First-principles data

| compound | symmetry | case | method | remark | result |
|---|---|---|---|---|---|
| tetragonal Cu<sub>2</sub>Sb | P4/nmm, no. 129 | (100) slab, 9.9-Å-thick slab | DFT (PBEsol) | - | average nearest-neighbor distance 2.527 Å; film thickness measured between the outermost atomic centers 8.082 Å; separation of the closest pair of atoms 2.459 Å |
| Ta2CS | R-3m | (11-20) surface, 11.3 Å film | DFT (PBEsol) | - | average nearest-neighbor distance 2.243 Å; film thickness measured between the outermost atomic centers 9.931 Å; separation of the closest pair of atoms 2.082 Å |
| orthorhombic CdMnTe<sub>2</sub> | Pmn2<sub>1</sub>, no. 31 | (100) slab, 9.2-Å-thick slab | DFT (PBE) | not the ground state | average nearest-neighbor distance 2.720 Å; film thickness measured between the outermost atomic centers 7.413 Å; separation of the closest pair of atoms 2.667 Å |
| orthorhombic HfTa<sub>2</sub>C<sub>3</sub> | Cmcm, no. 63 | (001) slab, 4.5-Å-thick slab | DFT (PBEsol) | - | average nearest-neighbor distance 2.163 Å; film thickness measured between the outermost atomic centers 2.327 Å; separation of the closest pair of atoms 2.126 Å |
| alpha-RbAlF<sub>4</sub> | P4/mbm, no. 127 | (100) slab, 5.2-Å-thick slab | DFT (PBE) | - | average nearest-neighbor distance 1.961 Å; film thickness measured between the outermost atomic centers 4.850 Å; separation of the closest pair of atoms 1.750 Å |
| trigonal InGa<sub>3</sub>Se<sub>2</sub>S<sub>2</sub> | P3m1, no. 156 | - | PBE+D3(BJ) | - | average nearest-neighbor distance 2.466 Å; unit-cell parameter a 3.747 Å; unit-cell edge length c 15.94 Å; average bond length from In to its 4 closest atoms 2.601 Å; average bond length from Ga to its 4 closest atoms 2.444 Å |
| monoclinic HfSn<sub>2</sub>S<sub>5</sub>Se | Cm, no. 8 | two-dimensional crystal, 1L nanosheet | PBE+D3(BJ) | - | average nearest-neighbor distance 2.568 Å; thickness t measured between outermost atomic centres 3.115 Å; unit-cell parameter a 3.668 Å; unit-cell edge length b 19.13 Å |
| Sc2AlN3 | I4/mmm | (001) surface, 6.5 Å film | DFT (PBEsol) | - | average nearest-neighbor distance 2.048 Å; film thickness measured between the outermost atomic centers 4.132 Å; separation of the closest pair of atoms 2.030 Å |
| orthorhombic CoPtSi<sub>2</sub> | Pmc2<sub>1</sub>, no. 26 | (010) slab, 11.8-Å-thick slab | r2SCAN meta-GGA | - | average nearest-neighbor distance 2.274 Å; film thickness measured between the outermost atomic centers 10.54 Å; separation of the closest pair of atoms 2.238 Å |
| HfZrTiN3 | Imm2 | (010) surface, 6.7 Å film | DFT (PBE) | - | average nearest-neighbor distance 2.163 Å; film thickness measured between the outermost atomic centers 4.660 Å; separation of the closest pair of atoms 2.043 Å |
| orthorhombic WVO<sub>4</sub> | Cmmm, no. 65 | (100) slab, 13.3-Å-thick slab | DFT (PBE) | - | average nearest-neighbor distance 1.905 Å; film thickness measured between the outermost atomic centers 12.79 Å; separation of the closest pair of atoms 1.770 Å |
| orthorhombic PtNiGe<sub>2</sub> | Pmc2<sub>1</sub>, no. 26 | (010) slab, 11.9-Å-thick slab | DFT-LDA | - | average nearest-neighbor distance 2.368 Å; film thickness measured between the outermost atomic centers 10.39 Å; separation of the closest pair of atoms 2.334 Å |
| orthorhombic RbAlO<sub>2</sub> | Pna2<sub>1</sub>, no. 33 | (010) slab, 11.9-Å-thick slab | DFT (PBE) | - | average nearest-neighbor distance 2.027 Å; film thickness measured between the outermost atomic centers 11.10 Å; separation of the closest pair of atoms 1.682 Å |
| TiPtSi | F-43m | (110) surface, 10.4 Å film | DFT (PBE) | - | average nearest-neighbor distance 2.495 Å; film thickness measured between the outermost atomic centers 8.396 Å; separation of the closest pair of atoms 2.424 Å |
| hexagonal HfZr | P-6m2, no. 187 | (11-20) slab, 9.7-Å-thick slab | DFT (PBE) | - | average nearest-neighbor distance 3.044 Å; film thickness measured between the outermost atomic centers 7.790 Å; separation of the closest pair of atoms 3.010 Å |
| Ge2SSe | P21/m | sheet, 2 layers | rev-vdW-DF2 | - | average nearest-neighbor distance 2.481 Å; thickness t measured between outermost atomic centres 7.814 Å; mean interlayer spacing ⟨d⟩ 5.258 Å |
| rhombohedral BiSbSeTe<sub>2</sub> | R3m, no. 160 | two-dimensional crystal, thickness of 2 layers | PBE+D3(BJ) | - | average nearest-neighbor distance 2.975 Å; thickness t measured between outermost atomic centres 17.17 Å; mean interlayer spacing ⟨d⟩ 9.840 Å |
| rhombohedral Au<sub>6</sub>Cu | R-3m, no. 166 | (11-20) slab, 4.4-Å-thick slab | DFT (PBE) | - | average nearest-neighbor distance 2.762 Å; film thickness measured between the outermost atomic centers 2.843 Å; separation of the closest pair of atoms 2.434 Å |
| cubic NiAg | Pm-3m, no. 221 | (110) slab, 4.2-Å-thick slab | DFT (PBEsol) | - | average nearest-neighbor distance 2.531 Å; film thickness measured between the outermost atomic centers 2.847 Å; separation of the closest pair of atoms 2.497 Å |
| B2 VMn | - | (110) slab, 15.9-Å-thick slab | DFT-LDA | doubtful | average nearest-neighbor distance 2.400 Å; film thickness measured between the outermost atomic centers 13.89 Å; separation of the closest pair of atoms 2.313 Å |
| orthorhombic HfZr<sub>3</sub>O<sub>8</sub> | Immm, no. 71 | (001) slab, 10.4-Å-thick slab | DFT (PBE) | - | average nearest-neighbor distance 2.037 Å; film thickness measured between the outermost atomic centers 9.517 Å; separation of the closest pair of atoms 1.975 Å |
| La4BiSb | I4mm | (100) surface, 7.0 Å film | DFT (PBE) | - | average nearest-neighbor distance 3.320 Å; film thickness measured between the outermost atomic centers 5.895 Å; separation of the closest pair of atoms 3.242 Å |
| Au | Fm-3m | (111) surface, 18.8 Å film | DFT (PBEsol) | - | average nearest-neighbor distance 2.883 Å; film thickness measured between the outermost atomic centers 16.55 Å; separation of the closest pair of atoms 2.880 Å |
| orthorhombic TiSi | Cmmm, no. 65 | (010) slab, 6.2-Å-thick slab | DFT (PBEsol) | - | average nearest-neighbor distance 2.622 Å; film thickness measured between the outermost atomic centers 4.108 Å; separation of the closest pair of atoms 2.621 Å |